| compound | space group | case | theory | mean outward relaxation of the nearest neighbours around the defect [Å] | maximum displacement of a host atom from its unrelaxed position [Å] |
|---|---|---|---|---|---|
| ordered Ge<sub>0.25</sub>Si<sub>0.75</sub> | R3 | neutral V<sub>Si</sub> (site 3 of 5), 24-atom cell | PBEsol | -0.370 | 0.441 |
| BaAu<sub>2</sub> | P6/mmm | neutral V<sub>Au</sub>, 36-atom cell | r2SCAN | -0.098 | 0.098 |
| ScCu<sub>2</sub>N<sub>2</sub>Cl | P-6m2 | neutral V<sub>Cl</sub>, 24-atom cell | PBEsol | 0.192 | 0.192 |
| AgGaSn<sub>2</sub>O<sub>6</sub> | R3 | neutral Ga<sub>Ag</sub>, 40-atom cell | PBE | -0.357 | 0.358 |
| tetragonal barium titanate | P4mm | neutral V<sub>Ti</sub>, 40-atom cell | PBEsol | 0.179 | 0.240 |
| Cd3SSeTe | #156 | neutral vacancy on the Cd sublattice (V_Cd) (next to 3 Se and 1 Te), supercell size: 24 atoms | PBE | -0.183 | 0.276 |
| Li3FeN2 | C2/c | neutral Fe vacancy, 24-atom cell | PBEsol | 0.151 | 0.414 |
| CuAl<sub>7</sub> | C2/m | neutral Cu<sub>Al</sub> (site 2 of 4), 32-atom cell | PBEsol | -0.040 | 0.106 |
| Ta<sub>2</sub>Nb<sub>2</sub>TiC<sub>5</sub> | Cm | neutral V<sub>Nb</sub> (site 2 of 2), 30-atom cell | PBE | 0.044 | 0.110 |
| Cd2Zn2Se2TeS | P3m1 | neutral Zn vacancy (next to 3 S and 1 Se), 32-atom cell | PBEsol | 0.008 | 0.356 |
| ordered Sn<sub>0.125</sub>Si<sub>0.875</sub> | P-43m | neutral V<sub>Sn</sub>, 32-atom cell | r2SCAN | -0.238 | 0.238 |
| Sb<sub>2</sub>S<sub>3</sub> (antimony trisulfide) | C2/m | neutral S<sub>Sb</sub> (3-fold site), 30-atom cell | PBE+D3(BJ) | -0.040 | 0.377 |